## 4H-SiC, Zn replacing Si (Zn_Si), polytype 4H, h site of the Si sublattice, defect charge -1, spin moment 1 μB
HSE06 (partly with r2SCAN force constants) + T-matrix results
remark: not checked against measurements; the defect's scattering is probably a little low; a charged defect's resonance can depend on the cell's size; leaves out scattering by the defect's spin or reorientation; rough, as its electronic state depends on the k-points
lowest resonant phonon-scattering frequency (sharp or broad, from the scattering phase shifts): 4.8 THz

## Si, substitutional Sb dopant (Sb_Si), net charge +1 e
HSE06 (partly with r2SCAN force constants) + T-matrix results
remark: not checked against measurements
lowest resonant phonon-scattering frequency (sharp or broad, from the scattering phase shifts): 2.9 THz

## C in Fd-3m, La on C's site, neutral, 1 unpaired electron
PBEsol (partly with r2SCAN force constants) + T-matrix results
remark: not checked against measurements; leaves out scattering by the defect's spin or reorientation; rough, as its electronic state depends on the k-points; the force constants are rough; sensitive to a small gap between the defect's levels
lowest resonant phonon-scattering frequency (sharp or broad, from the scattering phase shifts): 4.3 THz

## BN in F-43m, Ta on B's site, neutral, 2 unpaired electrons
r2SCAN + T-matrix results
remark: not checked against measurements; leaves out scattering by the defect's spin or reorientation
lowest resonant phonon-scattering frequency (sharp or broad, from the scattering phase shifts): 2.9 THz

## AlN, Sb replacing Al (Sb_Al), electrically neutral
HSE06 (partly with r2SCAN force constants) + T-matrix results
remark: not checked against measurements
lowest resonant phonon-scattering frequency (sharp or broad, from the scattering phase shifts): 2.7 THz

## bixbyite In2O3, Fe replacing In (Fe_In), S6-symmetric In site, charge +1, 4 unpaired electrons
HSE06 (partly with r2SCAN force constants) + T-matrix results
remark: not checked against measurements; the defect's scattering is probably a little low; a charged defect's resonance can depend on the cell's size; leaves out scattering by the defect's spin or reorientation; the change in the bonds probably reaches beyond the atoms calculated
lowest resonant phonon-scattering frequency (sharp or broad, from the scattering phase shifts): 3.9 THz

## zinc-blende GeSi in F-43m, W on Si's site, ordered model, charge -1, 1 unpaired electron
r2SCAN + T-matrix results
remark: not checked against measurements; leaves out scattering by the defect's spin or reorientation; the real, disordered material conducts heat much less well; the force constants are rough; sensitive to a small gap between the defect's levels
lowest resonant phonon-scattering frequency (sharp or broad, from the scattering phase shifts): 1.9 THz

## GaInZnO4 in R3m, P replacing In (P_In), ordered cell, defect charge +2
HSE06 (partly with r2SCAN force constants) + T-matrix results
remark: not checked against measurements; the defect's scattering is probably a little low; a charged defect's resonance can depend on the cell's size; the real, disordered material conducts heat much less well
lowest resonant phonon-scattering frequency (sharp or broad, from the scattering phase shifts): 2.5 THz

## GaAs, Ba replacing Ga (Ba_Ga), defect charge -1, Ba relaxes away from the ideal site
r2SCAN + T-matrix results
remark: not checked against measurements; the defect's scattering is probably a little low; a charged defect's resonance can depend on the cell's size; rough, as an atom is too loosely held to be harmonic
lowest resonant phonon-scattering frequency (sharp or broad, from the scattering phase shifts): 0.65 THz

## monoclinic HfO2 in P21/c, Fe replacing Hf (Fe_Hf), charge state -1, 5 unpaired electrons
HSE06 (partly with r2SCAN force constants) + T-matrix results
remark: not checked against measurements; the defect's scattering is probably a little low; a charged defect's resonance can depend on the cell's size; leaves out scattering by the defect's spin or reorientation; the host's anharmonic force constants fit less well than usual
lowest resonant phonon-scattering frequency (sharp or broad, from the scattering phase shifts): 7.5 THz

## zinc-blende BAs, W replacing B (W_B), q = -1, W displaced from the lattice site on relaxation, similar to a vacancy–interstitial complex
PBEsol (partly with r2SCAN force constants) + T-matrix results
remark: not checked against measurements; rough, as its electronic state depends on the k-points; sensitive to a small gap between the defect's levels
lowest resonant phonon-scattering frequency (sharp or broad, from the scattering phase shifts): 1.8 THz